| compound | method | distance to the nearest Cu atom (at its lowest site) [Å] | height above the clean surface's outermost atom (at its lowest site) [Å] | Bader charge (at its lowest site) [e] | magnitude of its Hirshfeld spin moment (at its lowest site) [μB] |
|---|---|---|---|---|---|
| fluorine adatom on copper (110) | r2SCAN+rVV10 | 1.93 | 1.55 | -0.72 | 0.00 |